Calculated properties

When an Au atom occupying a Zn lattice site in zinc-blende ZnSe in F-43m (net charge -1 e) is calculated with r2SCAN meta-GGA, the ⟨q_Bader⟩ over 4 Se atoms at 2.6 Å from the defect centre is -0.69 e and the ⟨q_Bader⟩ over 11 Zn atoms at 4.0 Å from the defect centre is 0.80 e.